* WRuIr₂ (space group No. 139): DFT (PBEsol) calculated band gap 0.00 eV